| Compound | Symmetry | System | Theory | Remark | Result |
|---|---|---|---|---|---|
| Fe5Rh4Ir | P4/mmm | - | r²SCAN + SOC | - | Ir orbital moment for magnetization along the c axis 0.144 μ_B; orbital magnetic moment of iridium with spins along [110] 0.145 μ_B |
| MgAl2SiN4 | I-42m | Gd_Mg defect, in the growth limit that most favours this defect | r²SCAN with HSE06 band edges | further charges may be stable | energy of formation for net charge +1 with the electron chemical potential at the VBM -1.30 eV; energy of formation for net charge 0 with the electron chemical potential at the VBM 3.10 eV |